Pd3Te4 (space group I41/amd), Ni substituting for Pd (4-fold site), 1 in 12 by AM05 (remark: doubtful: it includes the strain energy of another functional's geometry) => substitution energy 0.40 eV
NbWMn4 (space group F-43m), titanium dopant on a tungsten site (Ti_W), 1 in every 4 substituted by GGA-PBEsol => substitution energy -0.51 eV
scheelite HfGeO4, titanium dopant on a hafnium site (Ti_Hf), 1 in every 4 substituted by r2SCAN+D3(BJ)-ATM (remark: doubtful: it includes the strain energy of another functional's geometry) => substitution energy 2.47 eV
Zr2Cu2P3 (space group P-1), antimony dopant on a phosphorus site (Sb_P) (next to 4 Cu and 3 Zr), 1 in every 12 substituted by MACE-MPA-0 (machine-learned potential) => substitution energy 1.85 eV
Nb2Cr3Al (space group R-3m), cadmium dopant on an aluminum site (Cd_Al), 1 in every 4 substituted by r²SCAN => substitution energy 2.53 eV
InNbO4 (space group P2/c), chromium dopant on an indium site (Cr_In), 1 in every 4 substituted by vdW-DF2 (remark: doubtful: it includes the strain energy of another functional's geometry) => substitution energy -0.96 eV
monoclinic Sc2O3, vanadium dopant on a scandium site (site 3 of 3), 1 in every 12 substituted by GGA-PBEsol => substitution energy 3.54 eV
CdZn3Te4 (space group P1), gallium dopant on a cadmium site (Ga_Cd), 1 in every 4 substituted by HSE06 (remark: doubtful: it includes the strain energy of another functional's geometry) => substitution energy 1.42 eV
SrAu4CuGa2 (space group R-3m), Li substituting for Cu, 1 in 4 by HSE06 => substitution energy -1.13 eV
D022 VAl3 (space group I4/mmm), arsenic dopant on a vanadium site (As_V), 1 in every 9 substituted by rev-vdW-DF2 (remark: doubtful: it includes the strain energy of another functional's geometry) => substitution energy 2.88 eV
ordered inverse spinel Mg2TiO4, antimony dopant on a magnesium site (Sb_Mg) (4-fold site), 1 in every 8 substituted by r²SCAN => substitution energy 6.20 eV
In8P5As3 (space group Cm), lead dopant on an indium site (Pb_In) (site 5 of 6), 1 in every 16 substituted by HSE06 (remark: doubtful: it includes the strain energy of another functional's geometry) => substitution energy 1.65 eV
TiIr4Zn2Ga (space group P4/mmm), Mo substituting for Ti, 1 in 4 by vdW-DF2 => substitution energy 2.41 eV
benitoite-type BaSi4O9, rhenium dopant on a silicon site (Re_Si) (4-fold site), 1 in every 8 substituted by MS1 (remark: doubtful: it includes the strain energy of another functional's geometry) => substitution energy 7.44 eV
MgLa2Al7 (space group P-4m2), gallium dopant on an aluminum site (Ga_Al) (site 1 of 5), 1 in every 28 substituted by SOGGA => substitution energy -0.23 eV
LaAuOS (space group P21), nitrogen dopant on an oxygen site (N_O) (site 2 of 2), 1 in every 8 substituted by r²SCAN => substitution energy 5.31 eV
coesite (SiO2) (space group C2/c), lithium dopant on a silicon site (Li_Si) (site 1 of 2), 1 in every 8 substituted by HSE06 (remark: doubtful: it includes the strain energy of another functional's geometry) => substitution energy 10.46 eV
wolframite-type InVO4, aluminum dopant on an indium site (Al_In), 1 in every 4 substituted by r²SCAN => substitution energy -2.83 eV
stannite Cu2HgSnSe4 (space group I-42m), platinum dopant on a tin site (Pt_Sn), 1 in every 4 substituted by r²SCAN => substitution energy 1.61 eV
GaAlNP (space group P-4m2), tin dopant on an aluminum site (Sn_Al), 1 in every 8 substituted by r2SCAN+rVV10+SOC => substitution energy 2.40 eV
Ti2Ga (space group Cmcm), zirconium dopant on a titanium site (Zr_Ti) (next to 4 Ga and 8 Ti), 1 in every 24 substituted by r²SCAN => substitution energy 0.56 eV
SrCaSn2O6 (space group Pmn21), Sb substituting for Ca, 1 in 4 by GGA-PBEsol => substitution energy 5.79 eV
Ca2Ga2O5 (space group Ima2), cadmium dopant on a calcium site (Cd_Ca), 1 in every 8 substituted by r²SCAN => substitution energy 4.36 eV
TlTaF6 (space group Fm-3m), Zr substituting for Ta, 1 in 4 by HSE06 (remark: doubtful: it includes the strain energy of another functional's geometry) => substitution energy 1.75 eV